Computed values

[r²SCAN] HfSiO4 [I41/amd], N on O's site next to Y on Hf's site, charge 0, Cs symmetry: bond length N-Si (at the defect) = 1.755 Å, net spin moment = 2 μB